First-principles data

[PET-OMAD-S (machine-learned potential)] TiNb2TaSi4 in Pmm2 (remark: without LO-TO splitting): highest optical phonon frequency at Γ = 418 cm⁻¹
[r²SCAN] KNbS3 in Amm2, -3.6% uniaxial strain along [001] (remark: doubtful: it relaxed to a cell whose proportions differ from the given one's by over 8%): energy relative to the unstrained structure = 1.896 meV/atom, applied uniaxial stress (σ > 0 for tension) = -0.593 GPa
[TASK] LuAgSe2 in P-421m: conduction-band effective mass = 0.48 m₀
[HSE06] Ir7Zn in Fm-3m: bulk elastic modulus = 352 GPa
[r²SCAN] Y4SnAsS2 in P2/m, on the lattice of Y4SnSbS2: DOS near E_F (about ±0.2 eV) = 0.271 states/eV per atom, arithmetic mean of the Voigt and Reuss shear moduli = 43.26 GPa, VRH Young's modulus = 105.1 GPa, Poisson's ratio (Voigt–Reuss–Hill average) = 0.214, aggregate compressional wave velocity V_P = 4.892 km s⁻¹, isotropic aggregate V_S = 2.950 km s⁻¹
[r²SCAN] AuInGeSe2S2 in C2, +1.6% uniaxial strain along [100]: conduction-band effective mass = 0.16 m₀
[r2SCAN+D3(BJ)] ZrCr2Se8 in P-3m1, on the lattice of ZrMo2Se8: DOS near E_F (about ±0.4 eV) = 0.634 states/eV per atom
[optPBE-vdW] C2N2S3 in Pnma, at 4 GPa: conduction-band effective mass = 0.72 m₀